compound  symmetry  system  method  remark  energy of substitution [eV]
Ba2CoPtO6  Fm-3m  Zn substituting for Co, 1 in 4  r²SCAN  not the ground state; doubtful: the run may have ended in a false, metastable or unconverged electronic or spin state  -0.28
Cu2ZnSnS4  I-4  Ca substituting for Zn, 1 in 4  SCAN+rVV10  doubtful: it includes the strain energy of another functional's geometry  -1.87
Cu2HgSnSSe3  Cm, No. 8  Bi dopant on a Se site (Bi_{Se}) (site 1 of 2), substituted fraction x = 1/12  vdW-DF3-opt1  doubtful: it includes the strain energy of another functional's geometry  1.15
W5Mo7  P2/m  Pb substituting for Mo (site 4 of 4), 1 in 14  PBEsol  -  2.89
Ag2CuSnS4  I-4, No. 82  In dopant on a Sn site (In_{Sn}), substituted fraction x = 1/4  BEEF-vdW  -  0.26
Sr3MgAl8  R3m, No. 160  Tl dopant on an Al site (Tl_{Al}) (site 2 of 4), substituted fraction x = 1/32  r2SCAN+D3(BJ)+SOC  doubtful: it includes the strain energy of another functional's geometry  0.02
BeHgS2  P-4m2  Ga substituting for Be, 1 in 8  MACE-MPA-0+D3(BJ) (machine-learned potential)  -  0.85
CaF2-type cobalt disilicide  -  Pd dopant on a Si site (Pd_{Si}), substituted fraction x = 1/32  vdW-DF3-opt1  doubtful  1.33
TiIrRhIn  I-4m2, No. 119  Sc dopant on a Ti site (Sc_{Ti}), substituted fraction x = 1/8  r²SCAN  -  -0.38
Ti2GaC MAX phase  P63/mmc, No. 194  Br dopant on a C site (Br_{C}), substituted fraction x = 1/8  r2SCAN+SOC  doubtful  3.90
GaAl2N2P  P1, No. 1  Ge dopant on an Al site (Ge_{Al}) (site 3 of 4), substituted fraction x = 1/8  r2SCAN+SOC  doubtful: it includes the strain energy of another functional's geometry  3.47
TiCuAl  Amm2, No. 38  Ag dopant on a Cu site (Ag_{Cu}) (site 2 of 3), substituted fraction x = 1/12  r2SCAN+rVV10  doubtful: it includes the strain energy of another functional's geometry  0.75
AlNbCN  P3m1, No. 156  Mo dopant on a Nb site (Mo_{Nb}) (next to 1 C and 4 N), substituted fraction x = 1/12  HSE06  -  1.41
calcium orthostannate  Imma, No. 74  In dopant on a Sn site (In_{Sn}), substituted fraction x = 1/4  PBEsol  -  2.48
U2N2Te  I4/mmm, No. 139  O dopant on a N site (O_{N}), substituted fraction x = 1/10  BEEF-vdW  doubtful: it includes the strain energy of another functional's geometry  -2.55
spinel nickel germanate  -  In dopant on a Ni site (In_{Ni}), substituted fraction x = 1/8  HSE06  doubtful: it includes the strain energy of another functional's geometry  2.61
InAl3P2As2  P3m1, No. 156  Se dopant on a P site (Se_{P}) (next to 1 Al and 3 In), substituted fraction x = 1/18  r²SCAN  -  0.67
permingeatite (Cu3SbSe4)  -  Ti dopant on a Sb site (Ti_{Sb}), substituted fraction x = 1/4  r²SCAN  -  -2.73
Zr3Mo3N4  R32, No. 155  vanadium dopant on a Zr site, substituted fraction x = 1/12  PBEsol  -  1.08
barium tin oxide  Imma, No. 74  Na dopant on a Ba site (Na_{Ba}), substituted fraction x = 1/6  PET-OMat-S (machine-learned potential)  doubtful  4.55
germanium(IV) sulfide  I-42d, No. 122  Re dopant on a Ge site (Re_{Ge}), substituted fraction x = 1/10  HSE06  doubtful: it includes the strain energy of another functional's geometry  1.58
molybdenum dinitride  P-6m2, No. 187  As dopant on a N site (As_{N}), substituted fraction x = 1/36  r²SCAN  -  3.73
BeCdSe2  Pmn21, No. 31  Au dopant on a Be site (Au_{Be}), substituted fraction x = 1/8  r²SCAN  -  2.65
Pt9Pd2Au  P4/mmm, No. 123  Zn dopant on a Pt site (Zn_{Pt}) (site 3 of 4), substituted fraction x = 1/36  r2SCAN+rVV10  doubtful: it includes the strain energy of another functional's geometry  -1.33
Ir2Ga  P2/m, No. 10  Rh dopant on an Ir site (Rh_{Ir}) (next to 6 Ga and 7 Ir), substituted fraction x = 1/16  r²SCAN  -  -0.47
ZrS2I2  -  As substituting for S (site 2 of 2) in a sheet, 1 in 12  HSE06  -  1.47
CuZnRhO4  Imma, No. 74  Au dopant on a Zn site (Au_{Zn}), substituted fraction x = 1/4  optPBE-vdW  -  3.59
Cr4TiSe8  P-3m1, No. 164  Bi dopant on a Se site (Bi_{Se}) (4-fold site), substituted fraction x = 1/16  PET-OMat-S (machine-learned potential)  -  1.59
Cu2HgSiSe2Te2  C2, No. 5  As dopant on a Se site (As_{Se}), substituted fraction x = 1/8  r2SCAN+SOC  doubtful: it includes the strain energy of another functional's geometry  0.81
aluminium niobate  P2, No. 3  P dopant on an O site (P_{O}) (site 4 of 6), substituted fraction x = 1/24  HSE06  -  5.99
Y2PtAg  P4/mmm, No. 123  Al dopant on a Pt site (Al_{Pt}), substituted fraction x = 1/8  PBEsol  -  1.45
ZnN6  C2, No. 5  Mg dopant on a Zn site (Mg_{Zn}), substituted fraction x = 1/6  HSE06  doubtful: the cell isn't fully relaxed  -1.98